With DFT-r2SCAN, we obtain for tetragonal Ag2MgGeS4 (I-4) an elastic constant (C11) of 75.6 GPa, an elastic constant (C12) of 53.7 GPa, an elastic constant (C13) of 53.9 GPa, an elastic constant (C33) of 72.7 GPa, an elastic constant (C44) of 19.7 GPa and an elastic constant (C66) of 25.6 GPa.